Computed values

MACE-MPA-0+D3(BJ) (machine-learned potential) predicts that BrClK2 [R-3m] ((0001) biaxial strain, ε = -3%) (remark: without LO-TO splitting) has a highest Γ-point phonon frequency of 159 cm⁻¹.
SevenNet-l3i5 (machine-learned potential) predicts that CuPtTi2 [P4/mmm] (remark: without LO-TO splitting) has a highest Γ-point phonon frequency of 273 cm⁻¹.
EAM (force field) predicts that NiAg [P-6m2] (remark: without LO-TO splitting) has a highest Γ-point phonon frequency of 226 cm⁻¹.
PBEsol gives SeSn4Te3 [P4/mmm] ((001) biaxial strain, ε = -1.5%) (remark: without LO-TO splitting) a highest Γ-point phonon frequency of 114 cm⁻¹.